crystal	system	functional	remark	energy change on adsorption of the intact molecule (negative if bound) [eV]
bare Ru(0001) surface	(cyclopentadienyl)tris(dimethylamido)hafnium adsorbed on a full inhibitor layer of pyridine (bound by pyridine → pyridine*; 2.5 per nm²), 1.57 nm² cell	rev-vdW-DF2//r2SCAN+rVV10	not checked against measurements	-0.81
a-Si3N4 with an areal density of 4.3 per nm² for NH2 and 4.3 per nm² for NH	hydridodimethylaluminium adsorbed, 1.16 nm² cell	r2SCAN+rVV10	not checked against measurements; one patch of a glass that a learned potential made; the slab has a lower form	-1.87
dehydrated amorphous SiO2 with 1.4 free OH groups per nm² and strained, exposed Si atoms	tricarbonyl(trimethylenemethane)ruthenium adsorbed, 1.45 nm² cell	ωB97M-V//r2SCAN+rVV10	not checked against measurements; one patch of a glass that a learned potential made; the slab has a lower form	-0.75
a-Al2O3 (7.2 OH/nm²)	tetrakis(dimethylamido)hafnium adsorbed on a full inhibitor layer of (dimethylamino)trimethylsilane (bound by SiMe3(NMe2) + H* → SiC3H9* + C2H7N; 2.7 per nm²), less one molecule per cell,, 1.11 nm² cell	optB88-vdW//r2SCAN+rVV10	not checked against measurements; one patch of a glass that a learned potential made; the slab has a lower form	-1.38